Calculations on NaAu₂Ga (Pnma, orthorhombic) with r2SCAN yield a formation energy per atom of -0.35 eV/atom.
Calculations on the (010) surface of Ti2Ge3 (Cmce) with r2SCAN yield a WF of 4.49 eV.
With r2SCAN, we obtain for HgZn₃Te₄ (Pmn2₁, orthorhombic) a r2SCAN electron-phonon coupling constant λ at a doping of 0.1 holes per atom of 0.25, a logarithmic average phonon frequency ω_log at 0.1 holes per atom in r2SCAN of 7.6 meV, a T_c (anisotropic, r2SCAN, 0.1 holes/atom) of 0.0 K and a r2SCAN-calculated critical temperature for superconductivity at a hole doping level of 0.1 per atom of 0.0 K.
With r2SCAN, we obtain for Na5NbO5 (C2/c) a compression modulus of 61 GPa.
With r2SCAN, we obtain for MgTi₄N₅ (Immm, orthorhombic) a spectral width of the hyperbolic region of 0.00 eV, a metric chroma (C*) of 30, a lightness index L* of 58, a colour coordinate a* of 26, a color coordinate b* of 14 and a minimum plasma energy over polarizations of 3.36 eV.
Calculations on K2ThS3 (C2/m) (temperature: 600, bands: hse06, doping: 19) with Boltzmann transport at a constant relaxation time (r²SCAN's bands fitted to HSE06's, with spin-orbit coupling) yield a thermopower at 600 K for 10¹⁹ cm⁻³ hole doping within the constant scattering time approximation of 608 μV K⁻¹, a hole conductivity effective mass at 600 K and a carrier concentration of 10¹⁹ cm⁻³ of 11.2 m0, a N_v*K* (p-type, 10¹⁹ cm⁻³, 600 K) of 0.4, a (S²σ)_max for hole doping (CRTA, τ = 10 fs, T = 600 K) of 9.9 μW/(cm K²), a maximum p-type power factor along the best axis at 600 K (τ = 10 fs) of 13.9 μW/(cm K²) and a peak σS² along the most favourable axis relative to σS² along the least favourable axis at equal p-type doping (600 K) of 3.2.
With r2SCAN, we obtain for Ga8SbP7 (F-43m) a r2SCAN electronic dielectric constant of 10.06.
With r2SCAN, we obtain for La₃AuO (Pnma, orthorhombic) a volumetric mass density of 8.19 g cm⁻³, a formation energy ΔE_cp relative to the most competing phases of 17 meV per atom, a cohesive energy (E_coh) of 5.20 eV/atom and a N(E_F) of 0.60 per eV per atom.
With r²SCAN, for the best-conducting or the mean polarisation, we obtain for Ta₂S (C2/m, monoclinic) (remark: above a zero of ε1 at 2.76 eV that is too damped to count) a lowest plasmon energy (best-conducting or mean polarization) of 22.40 eV.
Calculations on the (103) surface of Pr4SnBi2 (I-42d) with r²SCAN+rVV10 yield a surface energy per unit area of 1.00 J/m^2.
Calculations on Ba₂ZnS₃ (Pnma, orthorhombic) with r2SCAN yield a r2SCAN electronic dielectric constant of 4.96.
With r²SCAN+rVV10, we obtain for the (10-14) surface of RbCd4P3 (R-3m) a surface energy per unit area of 0.50 J/m^2.